| compound | space group | theory | V/N [Å^3/atom] |
|---|---|---|---|
| CoLuGe₃ | Cmmm | r²SCAN | 17 |
| BeLiBr₃ | C222₁ | r2SCAN+rVV10 | 25 |